* thermal Cu ALD on a Cu(111) surface with [Cu(Me-amd)]2 as precursor and B$_{2}$H$_{6}$ as co-reactant, doses: 10 Pa for 2 s then 100 Pa for 10 s, with 5 s purges, Me-amd: N,N'-dimethylacetamidinate: a mean-field microkinetic model on rev-vdW-DF2 (worse than guessing on published processes) (remark: this model missed its lab check; the precursor already loosens a ligand as it lands; the model has no sink for the precursor's carbon, so any that stays limits growth; self-limited growth) net Cu growth per cycle at 100 °C 3.3 atoms/nm²